Calculated properties

HSE06 run on MgSO4·H2O (C2/c), O vacancy, site 4e at 0 0.88 0.25 (remark: further charges may be stable) finished: (+2/0) transition level above the valence band = 2.42 eV, (+2/0) transition level below the conduction band = 5.25 eV